Calculated properties

Formula  Symmetry  System  Theory  Remark  Result  experiment
Ag$_{2}$CuAl  C2/c  -  PBEsol  -  mean atomic volume 14.9 Å³/atom  -
CrRu$_{2}$Si  Fm$\bar{3}$m  -  PBEsol  not the ground state  magnetic moment 0.50 μB per atom  -
Cd$_{3}$S$_{2}$Te  P3m1  -2% biaxial strain in the (0001) plane  PBEsol  -  calculated band-gap energy 0.00 eV  -
rubidium hexafluoroarsenate  R$\bar{3}$  -  LDA  -  electron effective mass 0.96 m₀  -
WSeTe  P-6m2  +1.5% biaxial strain in the (0001) plane  PBE+D3(BJ)  -  electron effective mass 0.44 m₀  -
SnGe$_{5}$  P3m1  at 6 GPa  PBE  -  ΔV/V$_{0}$ -8.602 %  -
CoPdSi$_{4}$  P4/mmm  -  PET-OMat-S (machine-learned potential)  -  stiffness matrix element C44 48.06 GPa  -
Sn$_{2}$Si$_{3}$  R3m  -  PBE  -  mean atomic volume 26.3 Å³/atom  -
MoPtS4  C2/m  -  rVV10  -  calculated band-gap energy 0.00 eV  -
fluorite cadmium fluoride  -  on the lattice of CaF2  GW (G₀W₀@PBE)  -  calculated band-gap energy 5.45 eV  unstrained CdF2 (Fm-3m): band gap 8.0 eV (approximate)
Zr$_{2}$TiNbC$_{2}$Si$_{2}$  Pmm2  +1.6% biaxial strain in the (010) plane  PBEsol  -  mean atomic volume 15.4 Å³/atom  -
TaNb$_{3}$P$_{4}$  C2  +1.5% biaxial strain in the (001) plane  PET-OMat-S (machine-learned potential)  -  lowest optical phonon frequency at Γ (imaginary shown as negative) 129.3 1/cm  -
W$_{3}$MoO$_{12}$  Cm  -2.4% uniaxial strain along [100]  r2SCAN  -  mean atomic volume 14.0 Å³/atom  -
PtMoSe$_{3}$Te  P3m1  -  PBE+D3(BJ)  -  mean atomic volume 21.2 Å³/atom  -
La$_{2}$AlInGeSi  Imm2  +0.75% uniaxial strain along [100]  PET-OMat-S (machine-learned potential)  -  mean atomic volume 24.8 Å³/atom  -
SnMoS4  P-6m2  -  vdW-DF-C09  without LO-TO splitting  highest phonon wavenumber at q = 0 (without LO–TO splitting) 424 1/cm  -
Sn$_{2}$Ge$_{3}$SiN$_{8}$  Cm  +2.4% uniaxial strain along [001]  PBEsol  -  unit-cell parameter a 10.29 Å; unit-cell parameter b 5.951 Å; unit-cell edge length c 6.146 Å; ρ 6.477 g/cm3; mean nearest-neighbour distance 1.952 Å; min. N–1NN distance 1.907 Å  -
copper gallium oxide  R3m  -  r2SCAN  doubtful: it includes the strain energy of another functional's geometry  formation enthalpy -1.18 eV atom⁻¹  -
Cd2MnSiO6  Fm-3m  -  PBEsol  not the ground state  ρ 6.916 g/cm3; mean nearest-neighbour distance 1.946 Å; unit-cell parameter a 7.293 Å; average distance from the Mn site to its 6 nearest neighbors 1.870 Å  -
rhombohedral CK4PbTe  R3m  lattice fixed to that of K4PbCSe  PBE+D3(BJ)  -  mean nearest-neighbour distance 2.894 Å; average distance from the Te site to its 7 nearest neighbors 3.364 Å  -
Sn$_{4}$S$_{5}$Te$_{3}$  Cm  -1.5% biaxial strain in the (100) plane  PBE+D3(BJ)  -  mean atomic volume 25.5 Å³/atom  -
Hg$_{2}$BrI  I4mm  +3% biaxial strain in the (110) plane, other dimensions held  PBEsol  -  harmonic mean of the directional hole effective masses 0.718 m₀; E$_{strain}$ 11.43 meV/atom; average in-plane stress (tensile positive) 1.693 GPa  -
HfTa2Nb2C5  R3m  -  AM05  doubtful: it includes the strain energy of another functional's geometry  formation enthalpy -0.74 eV atom⁻¹  -
Zr$_{3}$Hf  Pm$\bar{3}$m  -  PBE  -  bulk modulus B 94 GPa  -
Nb$_{2}$Se$_{5}$  Pmm2  -  PBEsol  -  mean atomic volume 25.5 Å³/atom  -
InAsS$_{2}$  P$\bar{6}$m2  -  PET-MAD-S 1.6 (machine-learned potential)  without LO-TO splitting  highest phonon wavenumber at q = 0 (without LO–TO splitting) 334 1/cm  -
LaScGaN3  P3m1  -  PW91  -  electron effective mass 0.42 m₀  -
TaSi$_{4}$C$_{3}$Ge$_{2}$  P3m1  -  r2SCAN  -  calculated band-gap energy 0.00 eV  -
LaLuO3  P63/mmc  -  PBE  -  bulk modulus B 131 GPa  -
GeSiO4  Cmmm  +0.5% uniaxial strain along [100]  PBE  -  static ε$_{r}$ 13.6  -
PdNiGeSi  Pmn2$_{1}$  +1.6% biaxial strain in the (001) plane, other dimensions held  PBEsol  -  mean nearest-neighbour distance 2.382 Å; min. Ge–1NN distance 2.423 Å; longest Ge–X distance (X = first-shell neighbor) 2.853 Å  -
BiSbTe$_{3}$  P2/m  +1% uniaxial strain along [010]  HSEsol  -  calculated band-gap energy 0.39 eV  -